optB88-vdW run on Sn2GeSiO8 [Cmm2] finished: calculated E_gap = 1.69 eV
LAK run on LiCa2NSe [P4/mmm] finished: calculated E_gap = 1.32 eV
HSE06+D3(BJ) run on CoV2S6 (cobalt vanadium sulfide) [C2/m], at the lattice parameters of MnV2S6 finished: calculated E_gap = 0.00 eV
QSGW run on CO2 [R-3m], P = 3 GPa finished: calculated E_gap = 11.93 eV
HISS run on A15 Ti3Ir [Pm-3n] finished: calculated E_gap = 0.00 eV [experiment: band gap 0 eV (A15, a metal, no gap)]
rVV10 run on ZnSbSe2S [P-1] finished: calculated E_gap = 0.00 eV
HSE06 run on intermetallic Au2Al [C2/m] finished: calculated E_gap = 0.00 eV [experiment: Au2Al (phase not stated): band gap 0 eV (metallic, no gap)]
HSE12s run on intermetallic RuCuAl2 [P6_3mc] finished: calculated E_gap = 0.00 eV
HSE06 run on AuAgIn2O4 (gold silver indium oxide) [P-6m2], P = 4 GPa finished: calculated E_gap = 0.81 eV
HSEsol run on AlGa2PAs2 [I-4m2] finished: calculated E_gap = 2.00 eV
HISS+SOC run on La3SbBiAs [C2/c], P = 1.5 GPa finished: calculated E_gap = 0.00 eV
HSE03 run on Mg4ZnSe2Te3 [R3m] finished: calculated E_gap = 1.74 eV
HSE06 run on AgSO4 [P-1], -3% equibiaxial strain in (010) (remark: doubtful) finished: calculated E_gap = 1.34 eV
r2SCAN run on intermetallic Ta2Mo3 [Fmmm] finished: calculated E_gap = 0.00 eV
PBEsol run on Ca4HgO5 (calcium mercury oxide) [I4/m], at the lattice parameters of Cd4HgO5 finished: calculated E_gap = 1.28 eV
RS-DDH run on In2BiSbS6 [Pmn2_1], ε_biax = +1.5% in the (100) plane, all other strains zero finished: calculated E_gap = 2.42 eV